Relaxed structures from a DFT study of these cases:
- a regular Si-Si bond with added OH near the interface of SiO2 on Si0.75Ge0.25(001) strained to Si
- a regular Si-Si bond near the interface of SiO2 on Si0.75Ge0.25(001) strained to Si

They can include metastable forms and reference structures, such as a clean host or a free molecule. Learned potentials proposed many of the starting structures, and made any amorphous part.

A periodic cell (Ge20H7O70Si113, net moment 1 μB), relaxed in r2SCAN:
210
Lattice="10.8886 0 0 0 10.8886 0 0.5327 0.1803 30.2467" pbc="T T T"
O 2.805 8.21 0.138
O 8.32 2.723 0.243
Si 4.409 4.119 0.642
Si 1.645 7.117 0.579
Si 3.926 9.333 0.613
Si 1.273 1.314 0.708
Si 7.449 7.394 0.746
Si 9.14 9.118 0.736
Si 7.247 1.58 0.763
Si 9.43 3.799 0.827
Si 2.805 5.427 1.824
Si 5.575 8.22 1.924
Si 2.819 0.056 1.952
Si 8.314 5.542 1.958
Si 0.093 8.217 1.956
Si 5.686 2.78 2.059
Si 8.292 10.863 2.085
Si 0.041 2.637 2.171
Si 4.199 6.787 3.236
Si 4.211 1.412 3.312
Si 1.5 4.091 3.307
Si 1.47 9.568 3.326
Si 7.001 4.166 3.391
Si 9.698 6.82 3.363
Si 6.849 9.564 3.392
Si 9.612 1.294 3.504
Si 2.869 8.183 4.633
Si 2.874 2.773 4.69
Ge 0.139 5.427 4.747
Ge 5.528 5.461 4.723
Si 8.296 8.202 4.693
Ge 5.506 0.033 4.774
Si 8.312 2.769 4.766
Ge 0.125 10.836 4.818
Ge 1.52 1.407 6.126
Si 4.191 4.088 6.133
Ge 1.538 6.848 6.113
Ge 6.941 6.851 6.12
Si 4.154 9.507 6.12
Ge 6.931 1.422 6.158
Si 9.663 4.07 6.162
Si 9.615 9.494 6.168
Si 11.018 2.733 7.532
Si 5.547 2.769 7.528
Si 8.3 5.443 7.494
Si 2.872 5.454 7.518
Si 5.545 8.2 7.504
Si 11.006 8.17 7.51
Si 2.841 10.881 7.504
Si 8.3 10.9 7.524
Si 4.184 1.384 8.839
Si 9.644 6.809 8.849
Si 9.648 1.381 8.898
Si 1.513 4.077 8.864
Si 6.949 4.097 8.875
Si 4.21 6.833 8.888
Si 1.484 9.523 8.869
Si 6.926 9.539 8.86
Si 2.879 2.74 10.236
Ge 11 5.422 10.224
Si 8.292 8.17 10.202
Ge 5.53 10.907 10.221
Si 8.307 2.767 10.261
Ge 5.58 5.45 10.276
Si 2.859 8.201 10.252
Ge 10.995 10.858 10.279
Ge 6.899 1.411 11.639
Ge 1.498 6.8 11.638
Si 9.597 9.47 11.634
Si 4.203 9.55 11.647
Ge 1.544 1.367 11.654
Si 4.212 4.069 11.654
Si 9.652 4.107 11.668
Ge 6.978 6.845 11.694
Si 11.039 2.749 12.977
Si 2.9 5.44 13.018
Si 10.942 8.105 13.005
Si 5.571 8.241 13.023
Si 8.216 10.835 12.95
Si 5.553 2.775 13.086
Si 8.353 5.473 13.101
Si 2.901 10.884 13.076
Si 9.591 1.349 14.169
Si 1.543 4.064 14.346
Si 1.467 9.433 14.275
Si 6.96 4.137 14.432
Si 4.23 6.876 14.353
Si 4.242 1.382 14.477
Si 6.915 9.546 14.451
Si 9.66 6.832 14.555
Si 10.701 10.599 15.359
Si 8.335 2.661 15.637
Si 2.751 8.108 15.717
Si 2.957 2.836 15.802
Ge 11.082 5.36 15.818
Ge 5.692 5.654 15.781
Si 8.297 8.288 15.891
Ge 5.591 10.908 15.925
O 0.352 0.315 16.771
Si 10.043 3.543 16.938
Si 4.165 4.435 17.001
Si 7.339 1.186 17.146
O 2.146 2.136 17.066
Si 3.89 9.615 17.051
Si 1.809 6.465 17.161
Si 0.609 1.769 17.439
Ge 6.807 7.108 17.452
O 8.529 0.151 17.632
O 3.013 5.448 17.591
H 2.953 10.552 17.724
Si 8.946 9.46 17.798
O 10.424 8.879 18.201
O 4.995 3.841 18.269
H 9.595 3.928 18.29
O 6.857 1.996 18.478
O 1.194 6.951 18.587
Si 5.175 8.503 18.591
O 0.431 1.496 19.005
Si 6.297 3.382 19.102
O 9.548 6.426 19.096
O 7.487 4.487 19.154
Si 10.71 7.579 19.163
O 8.206 9.018 19.2
Si 7.964 6.054 19.343
H 7.38 9.488 19.406
O 5.74 9.827 19.467
O 4.598 7.495 19.753
Si 10.888 1.212 20.51
O 5.764 3.102 20.589
O 9.274 1.051 20.718
O 10.981 8.064 20.68
O 7.739 6.353 20.941
Si 5.527 10.355 21.007
O 0.659 10.687 20.974
O 4.618 0.781 21.117
O 0.527 2.474 21.34
O 3.177 2.922 21.279
Si 4.458 7.609 21.37
Si 4.664 2.356 21.502
O 7 10.709 21.546
Si 10.908 9.358 21.648
O 1.502 4.863 21.828
O 2.952 7.173 21.751
O 4.792 9.146 21.796
Si 8.54 0.15 21.861
Si 1.759 3.254 22.01
O 9.352 9.649 22.003
O 5.487 6.645 22.146
Si 7 6.127 22.37
Si 2.29 6.005 22.652
O 6.999 4.568 22.837
O 5.191 2.586 23.018
O 0.822 9.074 23.014
O 8.631 0.961 23.245
O 3.498 5.226 23.395
O 1.736 2.733 23.532
O 7.659 6.994 23.576
Si 6.22 3.544 23.833
O 1.358 6.643 23.8
H 2.226 3.2 24.216
Si 0.652 8.03 24.231
O 9.993 7.722 24.472
Si 8.072 1.23 24.725
O 7.211 2.598 24.686
O 5.402 4.426 24.919
Si 3.963 5.143 24.93
Si 8.542 7.228 24.913
O 7.165 10.838 25.174
O 2.82 4.214 25.616
O 4.052 6.612 25.576
O 1.295 8.628 25.567
O 9.344 1.457 25.699
O 8.666 5.823 25.728
O 7.937 8.387 25.882
O 5.423 8.868 25.98
H 2.809 10.598 26.058
Si 6.877 9.58 26.163
O 0.759 2.728 26.412
Si 4.534 7.696 26.678
Si 2.124 9.459 26.677
Si 10.148 2.257 26.848
Si 2.042 3.585 26.886
O 9.326 3.62 27.184
Si 8.944 5.2 27.198
O 3.23 8.426 27.304
O 3.1 2.616 27.626
O 5.259 4.181 27.663
O 6.944 10.195 27.668
O 1.638 4.817 27.838
O 5.392 6.864 27.785
O 1.101 10.01 27.803
O 10.171 6.04 27.879
O 5.383 1.469 27.955
O 10.314 1.21 28.08
O 7.589 5.373 28.058
Si 4.568 2.831 28.263
Si 6.009 5.467 28.338
Si 6.154 0.254 28.717
Si 0.558 5.567 28.772
Si 11.002 10.809 28.799
O 9.904 9.773 29.405
O 1.34 6.782 29.498
O 5.088 10.22 29.518
H 7.706 7.337 29.557
O 7.21 0.957 29.708
O 10.886 4.493 29.832
O 4.445 3.112 29.855
O 5.764 5.38 29.945
H 2.341 2.443 29.977
O 0.918 0.405 30.11

A periodic cell (Ge20H7O70Si113, charge +1), relaxed in r2SCAN:
210
Lattice="10.8886 0 0 0 10.8886 0 0.5327 0.1803 30.2467" pbc="T T T"
O 2.83 8.194 0.157
O 8.342 2.705 0.254
Si 4.418 4.115 0.63
Si 1.671 7.098 0.597
Si 3.954 9.314 0.629
Si 1.293 1.277 0.709
Si 7.264 1.559 0.76
Si 9.454 3.775 0.845
Si 7.465 7.372 0.765
Si 9.156 9.098 0.752
Si 2.828 5.413 1.847
Si 5.595 8.2 1.948
Si 2.842 0.039 1.967
Si 5.697 2.769 2.05
Si 8.334 5.522 1.975
Si 0.111 8.2 1.97
Si 8.305 10.847 2.098
Si 0.06 2.603 2.185
Si 4.228 1.406 3.323
Si 1.514 4.071 3.321
Si 4.216 6.774 3.264
Si 1.486 9.555 3.343
Si 7.011 4.148 3.401
Si 9.713 6.806 3.381
Si 6.865 9.55 3.412
Si 9.624 1.275 3.525
Si 2.89 2.763 4.713
Ge 5.546 5.446 4.748
Si 2.884 8.174 4.656
Si 8.311 8.189 4.715
Si 8.324 2.756 4.785
Ge 0.153 5.411 4.764
Ge 0.141 10.82 4.844
Ge 5.52 10.913 4.789
Ge 1.547 6.838 6.133
Ge 6.957 6.841 6.149
Si 4.166 9.504 6.143
Ge 1.532 1.4 6.154
Ge 6.94 1.412 6.18
Si 4.202 4.082 6.163
Si 9.674 4.063 6.185
Si 9.626 9.479 6.196
Si 8.313 5.433 7.529
Si 2.88 5.454 7.546
Si 5.557 8.198 7.531
Si 11.016 8.154 7.54
Si 2.856 10.878 7.536
Si 8.309 10.892 7.547
Si 0.141 2.732 7.563
Si 5.559 2.761 7.557
Si 4.194 1.386 8.88
Si 9.647 1.381 8.922
Si 1.525 4.079 8.902
Si 6.957 4.088 8.91
Si 4.216 6.838 8.916
Si 9.661 6.793 8.893
Si 1.489 9.52 8.893
Si 6.937 9.537 8.893
Si 8.302 8.161 10.233
Si 2.893 2.752 10.28
Si 8.312 2.757 10.305
Ge 5.577 5.443 10.301
Ge 11.012 5.408 10.288
Si 2.863 8.21 10.284
Ge 5.552 10.917 10.261
Ge 11.002 10.867 10.297
Ge 1.53 1.388 11.679
Ge 6.899 1.425 11.711
Si 4.225 4.078 11.713
Si 9.66 4.075 11.73
Ge 1.524 6.801 11.684
Ge 6.98 6.829 11.715
Si 9.603 9.483 11.65
Si 4.202 9.577 11.674
Si 10.95 8.127 13.015
Si 5.556 8.228 13.017
Si 8.218 10.819 12.994
Si 11.041 2.724 13.074
Si 2.909 5.438 13.09
Si 8.334 5.441 13.134
Si 2.916 10.949 13.096
Si 5.556 2.797 13.178
Si 9.557 1.31 14.273
Si 1.519 9.441 14.252
Si 1.553 4.07 14.441
Si 4.266 6.882 14.402
Si 6.865 9.539 14.443
Si 9.67 6.817 14.516
Si 4.191 1.459 14.578
Si 6.98 4.133 14.555
Si 11.104 10.909 15.417
Si 2.801 8.165 15.722
Si 8.362 2.635 15.785
Ge 11.076 5.418 15.849
Si 8.243 8.2 15.806
Ge 5.75 5.733 15.893
Ge 5.544 10.911 15.908
Si 3.047 3.027 15.98
O 1.138 1.124 16.168
O 10.65 10.155 16.962
Si 10.052 3.652 17.052
Si 3.955 9.597 17.123
Si 7.211 1.148 17.193
Si 4.156 4.673 17.167
Si 1.743 6.634 17.154
Si 0.851 2.113 17.449
Si 9.111 9.549 17.419
O 2.361 2.69 17.519
Ge 6.94 7.139 17.544
O 2.963 5.684 17.713
H 11.032 10.694 17.728
H 3.022 10.524 17.829
O 8.245 10.872 17.768
H 9.628 3.968 18.424
O 0.946 7.345 18.396
O 6.658 2.011 18.454
O 4.933 4.047 18.453
Si 5.333 8.536 18.645
O 0.385 1.092 18.676
O 9.578 8.795 18.776
Si 6.233 3.405 19.159
O 7.498 4.425 19.172
O 9.606 6.229 19.306
Si 10.526 7.566 19.32
Si 7.992 5.955 19.44
O 5.915 9.838 19.47
O 4.757 7.499 19.782
Si 10.971 1.157 20.307
O 9.384 1.116 20.671
O 5.82 3.088 20.666
O 0.731 2.546 20.767
O 11.038 8.036 20.775
O 0.737 10.681 20.9
O 7.704 6.303 21.003
Si 5.654 10.377 20.985
O 4.66 0.753 21.073
O 3.255 2.925 21.3
Si 4.556 7.634 21.396
Si 4.711 2.305 21.536
O 7.08 10.854 21.545
O 1.58 4.939 21.591
O 3.022 7.244 21.72
Si 10.967 9.395 21.665
Si 8.625 0.247 21.843
Si 1.758 3.319 21.762
O 4.957 9.157 21.802
O 9.403 9.72 21.93
O 5.488 6.621 22.227
Si 2.308 6.04 22.54
Si 6.99 6.079 22.453
O 6.989 4.518 22.894
O 5.216 2.486 23.059
O 0.845 9.165 23.054
O 8.726 1.029 23.241
O 1.383 2.795 23.239
O 3.443 5.208 23.337
O 1.307 6.657 23.638
O 7.671 6.952 23.629
Si 6.205 3.482 23.879
H 1.805 3.18 24.015
Si 0.662 8.028 24.199
O 9.997 7.748 24.433
Si 8.109 1.208 24.726
O 7.211 2.556 24.734
O 5.328 4.37 24.906
Si 3.9 5.115 24.879
Si 8.583 7.21 24.945
O 7.228 10.777 25.115
O 2.734 4.204 25.544
O 4.03 6.584 25.529
O 1.334 8.525 25.56
O 9.353 1.422 25.731
O 8.752 5.804 25.745
O 7.975 8.355 25.922
O 5.457 8.823 25.924
H 2.774 10.56 26.016
Si 6.9 9.551 26.141
O 0.767 2.685 26.386
Si 4.552 7.661 26.629
Si 2.133 9.408 26.66
Si 10.166 2.226 26.869
Si 2.039 3.564 26.854
O 9.362 3.597 27.213
Si 8.982 5.179 27.225
O 3.271 8.411 27.281
O 3.124 2.614 27.576
O 6.934 10.196 27.632
O 5.296 4.149 27.65
O 5.411 6.827 27.73
O 1.638 4.779 27.829
O 1.101 9.95 27.785
O 10.191 6.022 27.929
O 5.378 1.447 27.976
O 10.356 1.182 28.1
O 7.611 5.358 28.054
Si 4.575 2.82 28.254
Si 6.027 5.446 28.319
Si 6.168 0.236 28.716
Si 0.59 5.536 28.794
Si 11.032 10.765 28.802
O 9.924 9.747 29.42
O 1.39 6.746 29.51
O 5.127 10.191 29.537
H 7.714 7.317 29.577
O 7.239 0.937 29.698
O 4.426 3.122 29.842
O 10.93 4.467 29.866
O 5.765 5.377 29.926
H 2.347 2.413 29.976
O 0.971 0.345 30.106

A periodic cell (Ge20H7O70Si113, charge -1), relaxed in r2SCAN:
210
Lattice="10.8886 0 0 0 10.8886 0 0.5327 0.1803 30.2467" pbc="T T T"
O 2.821 8.242 0.118
O 8.314 2.755 0.247
Si 4.409 4.114 0.634
Si 1.668 7.145 0.563
Si 3.942 9.362 0.596
Si 1.268 1.313 0.662
Si 9.155 9.103 0.744
Si 7.261 1.589 0.759
Si 7.45 7.407 0.756
Si 9.399 3.83 0.877
Si 2.821 5.45 1.802
Si 2.828 0.088 1.923
Si 5.583 8.253 1.914
Si 5.685 2.781 2.046
Si 8.291 5.567 1.99
Si 0.112 8.226 1.951
Si 0.058 2.654 2.143
Si 8.321 10.881 2.064
Si 4.206 6.82 3.215
Si 4.212 1.434 3.297
Si 1.508 4.122 3.276
Si 1.48 9.601 3.302
Si 6.979 4.185 3.389
Si 9.71 6.844 3.356
Si 6.865 9.603 3.368
Si 9.63 1.321 3.483
Si 2.884 8.224 4.607
Ge 5.523 0.07 4.75
Si 2.888 2.817 4.661
Si 8.326 2.802 4.741
Ge 0.158 5.458 4.726
Ge 5.529 5.505 4.711
Si 8.319 8.251 4.664
Ge 0.144 10.873 4.796
Ge 1.534 1.457 6.09
Ge 6.942 1.464 6.132
Si 4.193 4.136 6.112
Si 9.675 4.113 6.132
Ge 1.55 6.893 6.083
Ge 6.963 6.907 6.076
Si 9.63 9.542 6.145
Si 4.171 9.551 6.09
Si 8.322 5.511 7.447
Si 2.862 0.053 7.46
Si 8.316 0.064 7.495
Si 0.151 2.788 7.496
Si 5.565 2.826 7.494
Si 2.886 5.512 7.492
Si 0.139 8.225 7.479
Si 5.578 8.258 7.462
Si 4.194 1.446 8.798
Si 1.526 4.137 8.833
Si 6.966 4.181 8.817
Si 4.249 6.895 8.833
Si 9.665 6.869 8.814
Si 1.512 9.588 8.823
Si 6.944 9.598 8.834
Si 9.664 1.446 8.851
Ge 5.551 0.1 10.178
Si 2.899 2.808 10.201
Si 8.34 2.873 10.183
Ge 5.596 5.513 10.236
Ge 11.028 5.497 10.191
Si 8.313 8.225 10.169
Si 2.927 8.288 10.18
Ge 11.014 10.925 10.221
Ge 6.902 1.566 11.538
Ge 1.589 6.88 11.539
Ge 1.548 1.44 11.6
Si 4.229 4.141 11.625
Si 9.668 4.188 11.629
Si 9.618 9.546 11.576
Si 4.241 9.631 11.616
Ge 6.993 6.897 11.661
Si 8.218 0.105 12.798
Si 11.061 2.839 12.93
Si 11.045 8.18 12.877
Si 2.92 0.09 13.017
Si 2.941 5.533 12.981
Si 5.613 8.313 12.991
Si 5.586 2.879 13.066
Si 8.347 5.514 13.081
Si 9.593 1.447 14.081
Si 1.506 9.534 14.21
Si 1.564 4.154 14.3
Si 4.285 6.939 14.338
Si 6.973 9.715 14.31
Si 4.242 1.483 14.422
Si 9.762 6.895 14.378
Si 6.969 4.197 14.497
Si 10.62 10.609 15.229
Si 8.963 8.911 15.278
Si 2.754 8.168 15.64
Si 8.304 2.597 15.662
Si 2.958 2.932 15.78
Ge 11.041 5.388 15.766
Ge 5.521 10.94 15.844
Ge 5.793 5.847 15.861
O 10.975 0.309 16.724
O 2.056 2.079 16.881
Si 9.988 3.568 16.921
Si 3.91 9.595 17.033
Si 4.147 4.595 17.058
Si 1.72 6.582 17.078
Si 7.189 1.118 17.194
Si 0.533 1.742 17.358
Si 8.421 9.092 17.497
O 2.93 5.589 17.587
Ge 6.922 7.196 17.718
H 2.962 10.56 17.655
O 8.027 10.699 17.753
H 9.502 3.996 18.251
O 6.804 2.127 18.424
O 4.887 3.943 18.355
O 0.967 7.217 18.374
O 9.709 8.802 18.479
Si 5.194 8.5 18.631
O 0.476 1.444 18.938
Si 6.217 3.465 19.166
Si 10.509 7.583 19.204
O 7.312 4.635 19.322
O 9.567 6.277 19.363
O 5.682 9.87 19.433
Si 7.966 6.134 19.8
O 4.462 7.562 19.773
O 7.496 7.748 20.206
Si 10.905 1.274 20.455
O 5.693 3.005 20.625
O 11.025 8.145 20.645
O 9.292 1.145 20.684
H 7.969 8.108 20.972
Si 5.568 10.324 20.974
O 0.659 10.779 21.038
O 4.526 0.659 21.13
O 0.524 2.592 21.207
O 3.148 2.853 21.36
O 8.1 5.717 21.431
Si 4.598 7.568 21.382
Si 4.615 2.223 21.529
O 6.997 10.869 21.483
Si 10.891 9.418 21.622
Si 8.536 0.241 21.802
O 1.602 4.941 21.762
O 3.095 7.242 21.901
O 5.059 9.057 21.859
O 9.299 9.691 21.873
Si 1.724 3.32 21.978
O 5.601 6.456 21.995
Si 7.004 5.877 22.58
Si 2.36 6.041 22.668
O 0.709 9.097 23.038
O 5.138 2.334 23.061
O 8.652 0.978 23.237
O 6.797 4.414 23.23
O 3.515 5.2 23.441
O 1.531 2.86 23.513
O 1.359 6.655 23.778
O 7.478 6.891 23.78
Si 6.03 3.263 24.029
H 1.88 3.394 24.233
Si 0.576 7.997 24.208
O 9.918 7.63 24.418
Si 8.098 1.108 24.739
O 7.062 2.338 24.858
Si 3.868 5.037 24.992
Si 8.517 7.112 24.991
O 5.067 3.981 25.115
O 7.339 10.611 25.14
O 2.536 4.378 25.646
O 4.21 6.481 25.614
O 1.179 8.576 25.583
O 9.366 1.421 25.703
O 8.721 5.685 25.75
O 5.474 8.807 26.014
H 2.793 10.492 25.984
O 7.985 8.222 26.063
Si 6.951 9.464 26.212
O 0.751 2.675 26.511
Si 2.104 9.375 26.638
Si 4.582 7.628 26.691
Si 10.132 2.19 26.892
Si 2.019 3.57 26.94
Si 8.995 5.134 27.239
O 3.219 8.325 27.227
O 9.309 3.54 27.278
O 3.214 2.639 27.489
O 5.384 4.196 27.704
O 6.983 10.188 27.671
O 10.268 5.978 27.825
O 1.156 9.972 27.813
O 5.428 6.872 27.862
O 5.441 1.484 27.951
O 1.7 4.687 28.049
O 10.289 1.117 28.099
O 7.674 5.415 28.126
Si 4.632 2.854 28.228
Si 6.089 5.487 28.396
Si 6.191 0.256 28.706
Si 0.594 5.565 28.818
Si 11.023 10.738 28.802
O 9.937 9.688 29.396
O 1.368 6.823 29.474
O 5.105 10.236 29.495
H 7.724 7.365 29.562
O 7.244 0.949 29.707
O 4.418 3.141 29.816
H 2.305 2.397 29.869
O 10.839 4.601 29.92
O 5.825 5.376 29.996
O 0.912 0.357 30.123

A periodic cell (Ge20H7O70Si113, charge +1), relaxed in HSE06:
210
Lattice="10.8886 0 0 0 10.8886 0 0.5327 0.1803 30.2467" pbc="T T T"
O 2.836 8.194 0.18
O 8.337 2.714 0.278
Si 4.424 4.13 0.632
Si 1.679 7.098 0.612
Si 3.957 9.315 0.647
Si 1.297 1.275 0.716
Si 7.262 1.565 0.771
Si 7.476 7.38 0.788
Si 9.167 9.108 0.765
Si 9.452 3.779 0.865
Si 2.839 5.422 1.861
Si 2.836 0.034 1.98
Si 8.335 5.526 1.995
Si 0.115 8.201 1.98
Si 5.6 8.204 1.961
Si 5.693 2.774 2.053
Si 8.306 10.853 2.106
Si 0.064 2.602 2.189
Si 4.223 1.411 3.325
Si 1.52 4.072 3.321
Si 4.22 6.782 3.274
Si 7.007 4.15 3.407
Si 9.716 6.812 3.389
Si 1.486 9.553 3.354
Si 6.869 9.555 3.418
Si 9.624 1.281 3.531
Si 2.892 2.767 4.715
Si 2.887 8.178 4.663
Si 8.313 8.195 4.718
Ge 5.519 0.031 4.789
Si 8.323 2.762 4.786
Ge 0.158 5.413 4.764
Ge 5.546 5.45 4.753
Ge 0.139 10.823 4.847
Ge 1.548 6.841 6.135
Si 4.167 9.51 6.145
Ge 1.532 1.405 6.154
Ge 6.939 1.417 6.18
Si 4.2 4.086 6.165
Si 9.674 4.068 6.183
Ge 6.957 6.847 6.15
Si 9.624 9.484 6.198
Si 8.315 5.437 7.526
Si 2.881 5.458 7.546
Si 5.556 8.205 7.529
Si 11.015 8.159 7.537
Si 2.857 10.883 7.533
Si 8.308 10.897 7.545
Si 0.139 2.738 7.56
Si 5.558 2.767 7.554
Si 4.192 1.394 8.873
Si 9.644 1.388 8.915
Si 1.523 4.084 8.897
Si 6.958 4.094 8.903
Si 4.213 6.846 8.911
Si 9.659 6.799 8.886
Si 1.489 9.524 8.885
Si 6.936 9.542 8.888
Si 8.301 8.167 10.223
Si 2.892 2.758 10.27
Si 8.31 2.763 10.297
Ge 5.576 5.449 10.29
Ge 11.011 5.416 10.28
Si 2.861 8.217 10.275
Ge 5.55 10.925 10.253
Ge 11 10.873 10.284
Si 9.601 9.49 11.637
Ge 1.528 1.392 11.667
Ge 6.895 1.434 11.704
Si 4.222 4.084 11.701
Si 9.655 4.083 11.717
Ge 1.522 6.811 11.678
Ge 6.977 6.837 11.703
Si 4.196 9.585 11.663
Si 10.946 8.141 13.004
Si 5.549 8.237 13.001
Si 8.215 10.821 12.979
Si 11.036 2.732 13.054
Si 2.909 5.443 13.076
Si 8.331 5.447 13.117
Si 2.911 10.954 13.085
Si 5.549 2.806 13.166
Si 9.554 1.319 14.248
Si 1.517 9.45 14.246
Si 1.548 4.073 14.417
Si 4.263 6.89 14.384
Si 6.858 9.545 14.424
Si 6.976 4.141 14.535
Si 9.661 6.828 14.493
Si 4.183 1.466 14.562
Si 11.1 10.927 15.402
Si 2.802 8.17 15.707
Si 8.358 2.64 15.754
Ge 11.073 5.428 15.812
Si 8.23 8.204 15.784
Ge 5.751 5.745 15.874
Ge 5.538 10.917 15.887
Si 3.032 3.03 15.959
O 1.127 1.145 16.154
O 10.631 10.188 16.943
Si 10.041 3.67 17.015
Si 4.148 4.676 17.137
Si 1.739 6.635 17.128
Si 3.956 9.6 17.109
Si 7.206 1.158 17.167
Si 0.838 2.136 17.43
Si 9.1 9.56 17.387
O 2.348 2.705 17.496
Ge 6.937 7.146 17.536
O 2.958 5.686 17.681
H 11.001 10.732 17.706
O 8.23 10.876 17.739
H 3.022 10.526 17.81
O 6.661 2.03 18.421
H 9.603 4.004 18.376
O 4.935 4.053 18.416
O 0.932 7.338 18.365
Si 5.329 8.546 18.64
O 0.363 1.127 18.661
O 9.569 8.788 18.729
Si 6.225 3.414 19.135
O 7.489 4.434 19.166
O 9.6 6.239 19.303
Si 10.519 7.574 19.29
Si 7.988 5.959 19.437
O 5.902 9.85 19.461
O 4.761 7.514 19.781
Si 10.959 1.187 20.293
O 5.796 3.091 20.634
O 9.379 1.146 20.674
O 11.039 8.069 20.73
O 0.724 2.571 20.754
O 0.726 10.709 20.874
O 7.704 6.3 20.999
Si 5.647 10.39 20.974
O 4.649 0.761 21.061
O 3.241 2.929 21.301
Si 4.563 7.649 21.394
Si 4.699 2.312 21.518
O 7.074 10.872 21.524
O 1.583 4.952 21.598
Si 10.959 9.419 21.628
O 3.034 7.249 21.715
Si 8.617 0.261 21.828
Si 1.748 3.332 21.757
O 4.956 9.174 21.795
O 9.394 9.734 21.887
O 5.505 6.654 22.23
Si 2.309 6.059 22.539
Si 6.998 6.091 22.452
O 6.971 4.532 22.894
O 5.215 2.492 23.034
O 0.827 9.187 23.02
O 8.717 1.011 23.241
O 1.361 2.803 23.227
O 3.434 5.232 23.347
O 1.302 6.691 23.619
O 7.701 6.949 23.624
Si 6.192 3.484 23.866
H 1.766 3.185 24.009
Si 0.664 8.065 24.178
O 10.007 7.783 24.447
Si 8.103 1.214 24.721
O 7.202 2.557 24.708
O 5.305 4.349 24.9
Si 3.893 5.119 24.884
Si 8.596 7.228 24.946
O 7.223 10.793 25.134
O 4.048 6.581 25.536
O 1.359 8.58 25.517
O 2.717 4.226 25.552
O 9.348 1.449 25.718
O 8.777 5.832 25.755
O 7.969 8.37 25.912
O 5.456 8.828 25.941
H 2.8 10.59 26.05
Si 6.895 9.562 26.151
O 0.77 2.688 26.394
Si 4.552 7.663 26.636
Si 2.139 9.428 26.654
Si 10.164 2.235 26.863
Si 2.037 3.573 26.861
O 9.369 3.611 27.209
Si 8.992 5.193 27.229
O 3.261 8.409 27.269
O 3.133 2.634 27.574
O 6.922 10.204 27.642
O 5.316 4.15 27.658
O 5.402 6.828 27.741
O 1.628 4.773 27.846
O 1.09 9.95 27.771
O 10.196 6.025 27.948
O 5.37 1.454 28.002
O 7.615 5.377 28.045
O 10.345 1.176 28.081
Si 4.578 2.834 28.261
Si 6.035 5.452 28.323
Si 6.166 0.242 28.733
Si 0.591 5.535 28.813
Si 11.032 10.771 28.793
O 9.937 9.757 29.436
O 1.401 6.734 29.532
H 7.73 7.315 29.603
O 5.134 10.198 29.562
O 7.237 0.945 29.71
O 4.417 3.151 29.842
O 10.924 4.478 29.889
O 5.78 5.381 29.929
H 2.386 2.418 30.013
O 0.984 0.37 30.078
